Calculated properties

Compound & Symmetry & Case & Theory & Result \\
\hline
Nb10Pb7 & P-31m & -2.4% biaxial strain in the (0001) plane & HISS & density of states within about 0.4 eV of the Fermi level 0.453 states/eV per atom; energy relative to the unstrained cell 18.22 meV/atom; mean in-plane stress, positive in tension -5.810 GPa \\
Cu2ZnGeTe4 & Ama2 & - & DFT (PBEsol) & density of states within about 0.4 eV of the Fermi level 0.351 states/eV per atom; energy relative to the I-4 order 43.53 meV/atom \\
ScTiHf$_2$Pd$_{12}$ & I4/mmm, no. 139 & under uniaxial strain of -1% in the [100] direction & SOGGA & density of states within about 0.4 eV of the Fermi level 0.193 states/eV per atom; energy relative to the unstrained cell 1.322 meV/atom; uniaxial stress, positive in tension -2.876 GPa \\
GaAlCo6Si4 & #191 & - & PBEsol+SOC & density of states within about 0.4 eV of the Fermi level 0.786 states/eV per atom; largest spin moment on one atom 0.241 μB; largest orbital moment on one atom, in size 0.020 μB \\
K2ZrTaN6 & P4/mmm & P4/mmm order with 33% unlike pairs & DFT (r2SCAN) & density of states within about 0.4 eV of the Fermi level 0.993 states/eV per atom; energy relative to the Fm-3m order 23.13 meV/atom \\
NaCa$_3$Ta$_2$O$_9$ & P-3m1, no. 164 & - & DFT (LDA) & density of states within about 0.4 eV of the Fermi level 0.504 states/eV per atom \\
NbW$_3$Se$_7$Te & P3m1, no. 156 & under uniaxial strain of -1.5% in the [1-100] direction & HSE06+D3(BJ) & density of states within about 0.4 eV of the Fermi level 0.223 states/eV per atom; energy relative to the unstrained cell 1.218 meV/atom; uniaxial stress, positive in tension -1.615 GPa \\
W$_{17}$O$_{47}$ & P2/m, no. 10 & - & MS-B86bl & density of states within about 0.4 eV of the Fermi level 0.214 states/eV per atom \\
SbS$_2$ & Pa-3, no. 205 & - & r²SCAN+D4 & density of states within about 0.4 eV of the Fermi level 0.588 states/eV per atom \\
TaCo6Ti5 & Cmmm & - & DFT (r2SCAN) & density of states within about 0.4 eV of the Fermi level 0.680 states/eV per atom; spin polarisation near the Fermi level 68.86 %; largest spin moment on one atom 1.433 μB \\
HfVNi$_4$ & Pmmn, no. 59 & - & vdW-DF-cx & density of states within about 0.4 eV of the Fermi level 0.735 states/eV per atom \\
MnAu$_2$Al & Pmmm, no. 47 & - & TM & density of states within about 0.4 eV of the Fermi level 0.442 states/eV per atom; largest spin moment on one atom 3.741 μB \\
Ta2NbW5 & Cmmm & - & HSE12s+SOC & density of states within about 0.4 eV of the Fermi level 0.465 states/eV per atom \\
WTiMo2Te8 & Imm2 & +1.2% uniaxial strain along [010] & r²SCAN+rVV10 & density of states within about 0.4 eV of the Fermi level 0.410 states/eV per atom; energy relative to the unstrained cell 0.258 meV/atom; uniaxial stress, positive in tension 0.406 GPa \\
Au2In & Pnma & - & DFT (LDA) & density of states within about 0.4 eV of the Fermi level 0.284 states/eV per atom \\
Ta$_4$CoNi & Cccm, no. 66 & - & DFT (LDA) & density of states within about 0.4 eV of the Fermi level 0.920 states/eV per atom \\
Pd$_{12}$AuSn$_3$ & P4/mmm, no. 123 & under uniaxial strain of +1% in the [001] direction & SOGGA & density of states within about 0.4 eV of the Fermi level 0.732 states/eV per atom; energy relative to the unstrained cell 0.411 meV/atom; uniaxial stress, positive in tension 1.019 GPa \\
Sn$_6$Ge$_5$Pb & P3m1, no. 156 & - & DFT (r2SCAN) & density of states within about 0.4 eV of the Fermi level 0.174 states/eV per atom \\
TaW3S3Se5 & P3m1 & - & r²SCAN+rVV10 & density of states within about 0.4 eV of the Fermi level 0.194 states/eV per atom \\
Hf2WSi3C6 & P3m1 & - & DFT (PBEsol) & density of states within about 0.4 eV of the Fermi level 0.215 states/eV per atom \\
CdLa5S8 & I-4 & - & DFT (PBEsol) & density of states within about 0.4 eV of the Fermi level 0.356 states/eV per atom; shear modulus (Hill average) 30.63 GPa; Young's modulus (Hill average) 80.62 GPa; elastic constant C11 127.0 GPa; elastic constant C12 36.10 GPa; elastic constant C13 49.03 GPa \\
Ti2AlCN2 & I4mm & at 8 GPa & OFR2 & density of states within about 0.4 eV of the Fermi level 0.237 states/eV per atom \\
NiSb$_4$Te$_7$ & P-3m1, no. 164 & - & rev-vdW-DF2 & density of states within about 0.4 eV of the Fermi level 0.468 states/eV per atom \\
V$_2$PdAuS$_4$ & P312, no. 149 & - & DFT (PBEsol) & density of states within about 0.4 eV of the Fermi level 0.430 states/eV per atom \\
Pd$_3$Pt$_3$Si$_8$ & P2/m, no. 10 & same cell size and shape as Pd$_3$Pt$_3$Ge$_8$ & DFT (PBEsol) & density of states within about 0.4 eV of the Fermi level 0.368 states/eV per atom \\
CrV$_2$WN$_4$ & P3m1, no. 156 & ordered P3m1 structure with 9% unlike-atom pairs & DFT (PBEsol) & density of states within about 0.4 eV of the Fermi level 0.531 states/eV per atom; energy relative to the P-6m2 order with 18% unlike pairs 15.45 meV/atom \\
LaYIr2Zn & Pmmn & at 3 GPa & DFT (PBEsol) & density of states within about 0.4 eV of the Fermi level 0.576 states/eV per atom \\
Hf$_5$Ge$_3$ & P6$_3$/mcm, no. 193 & at 4 GPa & DFT (r2SCAN) & density of states within about 0.4 eV of the Fermi level 0.441 states/eV per atom \\
Ba3SrNi2Bi2O12 & P-4m2 & - & DFT (r2SCAN) & density of states within about 0.4 eV of the Fermi level 0.175 states/eV per atom \\
Y$_8$CoAg$_2$ & C2/m, no. 12 & ε = +1.5% along [001], all other strain components zero & DFT (r2SCAN) & density of states within about 0.4 eV of the Fermi level 0.878 states/eV per atom; energy relative to the unstrained cell 1.599 meV/atom; uniaxial stress, positive in tension 1.272 GPa \\
NbW$_2$Al & I4$_1$/amd, no. 141 & - & HSE12s & density of states within about 0.4 eV of the Fermi level 0.639 states/eV per atom \\
TiRuSi & Pnma, no. 62 & - & WC & density of states within about 0.4 eV of the Fermi level 0.578 states/eV per atom \\